First-principles data

Ag2Ni3Sn2(010) surface (Cm), 4.0 Å film / r2SCAN+rVV10 / density of states within about 0.2 eV of the Fermi level: 0.858 states/eV per atom
stage-2 lithiated graphite (LiC12), two-dimensional structure, 2 layers / r²SCAN / density of states at the Fermi level: 0.127 states/eV per atom